Compound  Case  Theory  Remark  net spin within the atom's Voronoi cell [electrons]
β-trisilicon tetranitride  interstitial N, charge -2, spin 1/2, about C1 symmetry, nucleus: Si with 5 N at 1.76 to 1.86 Å, 1.76 Å from the atom with the most spin  r²SCAN on HSE06 geometries  this charge is never the stable one  -0.010
monoclinic hafnium(IV) oxide  Au substitutional on Hf, charge 0, spin 1/2, about C1 symmetry, nucleus: Au with 4 O at 1.94 to 2.01 Å, part of the defect, 3.01 Å from the atom with the most spin  r²SCAN on HSE06 geometries  this charge is never the stable one  0.015